Crystal  Space group  Case  Theory  Surface energy [J/m²]
ordered Hf0.5Ti0.5O2(0 1 0) surface  #18  t_film = 5.1 Å  PBEsol  1.2